Task: estimate the GGA-PBE result for ThTe in Pm-3m.
Answer: magnetic moment 0.00 μB/atom

Task: estimate the r²SCAN result for tetragonal LiNi2Pr2 in No. 127 (remark: 4f moments left out).
Answer: magnetic moment 0.00 μB/atom

Q: What does r²SCAN give for CaAl4 in Imma?
A: The magnetic moment is 0.00 μB/atom.

Task: estimate the r²SCAN+rVV10 result for 2H-tungsten diselenide.
Answer: magnetic moment 0.00 μB/atom

Q: What does r²SCAN give for Ca2Zn in I4/mmm?
A: The magnetic moment is 0.00 μB/atom.

Q: What does r²SCAN+rVV10 give for Na3TaBr2F6 in P-1?
A: The magnetic moment is 0.00 μB/atom.

Q: What does r²SCAN give for hexagonal Cs2Mg2O12S3 in No. 173?
A: The magnetic moment is 0.00 μB/atom.

Task: estimate the r²SCAN result for cubic AsPdRa in No. 198.
Answer: magnetic moment 0.00 μB/atom

Task: estimate the r²SCAN result for trigonal AlLaSi2 in No. 164.
Answer: magnetic moment 0.00 μB/atom

Q: What does r²SCAN give for orthorhombic CoSnTh in No. 62?
A: The magnetic moment is 0.33 μB/atom.

Q: What does r²SCAN give for tetragonal InPd7Po2 in No. 139?
A: The magnetic moment is 0.00 μB/atom.

Q: What does r²SCAN give for monoclinic Al3B2LiO8 in No. 11?
A: The magnetic moment is 0.00 μB/atom.

Task: estimate the r²SCAN result for rhombohedral RuSi37 in No. 146.
Answer: magnetic moment 0.00 μB/atom

Q: What does r²SCAN give for hexagonal Ag2In3PdY3 in No. 189?
A: The magnetic moment is 0.00 μB/atom.

Task: estimate the GGA-PBE result for cubic Cu2ZnZr in No. 225.
Answer: magnetic moment 0.00 μB/atom

Task: estimate the r²SCAN+rVV10 result for orthorhombic AsCaNa in No. 62.
Answer: magnetic moment 0.00 μB/atom

Task: estimate the GGA-PBE result for La2Pt2Cd in P4/mbm.
Answer: magnetic moment 0.00 μB/atom

Task: estimate the r²SCAN result for orthorhombic GeLiRu in No. 63.
Answer: magnetic moment 0.00 μB/atom

Q: What does r²SCAN give for trigonal CLiS2Ta2 in No. 164?
A: The magnetic moment is 0.00 μB/atom.

Task: estimate the r²SCAN result for rhombohedral Cu6RbSb2 in No. 166.
Answer: magnetic moment 0.00 μB/atom

Q: What does r²SCAN give for LaPdGe2 in Cmcm?
A: The magnetic moment is 0.00 μB/atom.

Q: What does r²SCAN+rVV10 give for langbeinite-type Cs2Mg2Mo3O12?
A: The magnetic moment is 0.00 μB/atom.

Q: What does r²SCAN give for rhombohedral Cd7LiO32PdRh15 in No. 160?
A: The magnetic moment is 0.00 μB/atom.

Task: estimate the r²SCAN+rVV10 result for rhombohedral Br8Cd3Tl2 in No. 166.
Answer: magnetic moment 0.00 μB/atom

Task: estimate the r²SCAN+rVV10 result for monoclinic Al2S2Te in No. 9.
Answer: magnetic moment 0.00 μB/atom

Task: estimate the r²SCAN result for tetragonal AcRuSb2 in No. 129.
Answer: magnetic moment 0.00 μB/atom

Q: What does r²SCAN give for hexagonal BaNiO9Si3 in No. 188?
A: The magnetic moment is 0.00 μB/atom.

Q: What does r²SCAN give for orthorhombic Ge2N3Na in No. 44?
A: The magnetic moment is 0.00 μB/atom.

Task: estimate the r²SCAN result for monoclinic scandium borate in No. 15.
Answer: magnetic moment 0.00 μB/atom

Task: estimate the r²SCAN result for M'-thulium tantalate (remark: 4f moments left out).
Answer: magnetic moment 0.00 μB/atom

Q: What does r²SCAN+D4 give for monoclinic molybdenum dichloride dioxide in No. 4?
A: The magnetic moment is 0.00 μB/atom.

Task: estimate the r²SCAN+rVV10 result for orthorhombic cadmium iodate in No. 43.
Answer: magnetic moment 0.00 μB/atom